ωB97X-D3(BJ) gives the reactant complex of the gas-phase ligand exchange SiH(N(CH3)2)3 + AlCl3 → SiHCl(N(CH3)2)2 + Al(N(CH3)2)Cl2 (singlet) a Al-N distance (bond that the reaction forms) of 1.96 Å and a Al-N Mayer bond order (bond that the reaction forms) of 0.65.
B3LYP-D4/C-PCM gives the reaction intermediate for Al–N bond cleavage by F⁻ in AlCl2(H2O)-NHAl(OH)2(H2O) (AlN cluster model) in aqueous solution (3 further explicit waters, etchant at 1 mol/L, a path on which the metal first binds the new group; at this point: with the bond whole and a new group other than water on the metal) a Al-N distance (bond to the leaving group) of 1.998 Å, a Al-F distance (new bond) of 1.753 Å and an angle between the new bond and the bond to the leaving group of 177 degrees.
B3LYP-D4/C-PCM predicts that the second intermediate in the aqueous cleavage of the Al-N bond of Al(OH)2(H2O)-NHAl(OH)2(H2O) (a cluster model of AlN) by oxalic acid (3 further explicit waters, etchant at 1 mol/L, a path on which the metal first binds the new group; at this point: with the bond whole and a new group other than water on the metal) has a Al-N distance (bond to the leaving group) of 1.973 Å.
ωB97X-D3(BJ) predicts that the reactant complex of the gas-phase ligand exchange Ni(Me-amd)2 + AlH3 → NiH(Me-amd) + AlH2(Me-amd) (singlet; Me-amd: N,N'-dimethylacetamidinate) (remark: spin-contaminated) has a Al-N distance (bond that the reaction forms) of 2.00 Å and a Al-N Mayer bond order (bond that the reaction forms) of 0.51.